Computed values

Crystal & Symmetry & System & Functional & Remark & Substitution energy [eV] \\
\hline
HgSnAs$_{2}$ & #122 & antimony incorporated on the tin sublattice, 1 in 8 & MACE-MPA-0 (machine-learned potential) & - & 0.53 \\
Cu3SbS4 & Pmn21 & Ga substituting for Cu (site 2 of 2), 1 in 12 & HSE06 & - & -0.28 \\
ZrTa$_{4}$C$_{5}$ & #139 & titanium incorporated on the tantalum sublattice (site 2 of 2), 1 in 20 & PBEsol & - & -0.80 \\
BaGe$_{3}$ & #139 & strontium incorporated on the barium sublattice (12-fold site), 1 in 8 & PBEsol & - & 0.22 \\
magnesium ditelluride & #58 & antimony incorporated on the tellurium sublattice, 1 in 32 & PET-OMat-S (machine-learned potential) & - & 1.02 \\
ordered InAs$_{0.75}$Sb$_{0.25}$ & #25 & tin incorporated on the arsenic sublattice (site 2 of 2), 1 in 12 & vdW-DF3-opt2 & doubtful: it includes the strain energy of another functional's geometry & 1.09 \\
hexagonal yttrium disilicide & - & magnesium incorporated on the yttrium sublattice, 1 in 8 & PET-MAD-S 1.6 (machine-learned potential) & - & 2.56 \\
Tl$_{2}$ZnSnSe$_{4}$ & #121 & cadmium incorporated on the zinc sublattice, 1 in 4 & PBEsol & - & 0.12 \\